Calculated properties

r²SCAN gives Sr₄SnS₅ (#166) a directionally averaged hole effective mass (harmonic mean) of 3.732 m₀.